Simulation summary

According to r2SCAN+U, a (100) slab of Ni(BF4)F (C2/c) (F termination above NiBF3, from the bulk band edges) has a CBM depth below vacuum of 3.9 eV.